DFT results

Formula; Space group; Case; Functional; AMSET thermopower at 600 K for 10¹⁹ cm⁻³ hole doping [uV/K]
Sb2Te3; P-3m1; temperature: 600, carriers: holes, doping: 19; AMSET in r²SCAN with spin-orbit coupling; 248
Th₃As₄; I4̄3d, cubic; temperature: 600, bands: hse06, carriers: holes, doping: 19; AMSET without the carriers' screening of phonons (r²SCAN's bands fitted to HSE06's, with spin-orbit coupling); 431